First-principles data

the gas-phase dissociation GaMe2(hfac)⁻ → GaMe2⁻ + hfac (hfac: hexafluoroacetylacetonato) was studied in ωB97M-V//ωB97X-D3(BJ) (remark: not checked against measurements), where its energy change on dissociation at 0 K equals 5.84 eV.
A surface O atom (bonded to 3 Hf, and to Hf of the adsorbate; 1.2 Å below the adsorbate-free surface's top heavy atom) beside the adsorbed product of the step O-Hf(C5H5)(NMe2)2* + H2O → O-Hf(C5H5)(NMe2)(OH)* + HNMe2 (earlier: HfCp(NMe2)3 binds at O-H and loses NMe2 as HNMe2) on OH-terminated m-HfO$_{2}$(-111) (terminal OH: 2.3 nm⁻², bridging OH: 2.3 nm⁻²) (coverage 0.76 per nm²) was studied in HSE06 ΔSCF on r²SCAN+rVV10 geometries (remark: its lab check passed, but had no case like this; the product may have lower forms), where its binding energy E$_{b}$ of the oxygen 1s level with respect to the vacuum level of the surface without adsorbates (calibrated to one measured line) equals 535.17 eV and its E$_{B}$(O 1s) − E$_{B}$(substrate O 1s) equals -0.02 eV.
Within RPBE//rev-vdW-DF2, c-[C(C(C)(CH$_{3}$))CHCHC(CH$_{2}$)CHCH]* + O* → c-[C(C(C)(CH$_{2}$))CHCHC(CH$_{2}$)CHCH]* + OH* on Ru(0001) (remark: not checked against measurements) is found to have a Δ$_{r}$E for separately adsorbed species of 0.91 eV.
the gas-phase dissociative electron attachment e⁻ + HfCl3(SMe) → HfCl3⁻ + SMe was studied in ωB97M-V//ωB97X-D3(BJ) (remark: not checked against measurements), where its reaction threshold energy from thermochemistry at 0 K equals 2.52 eV.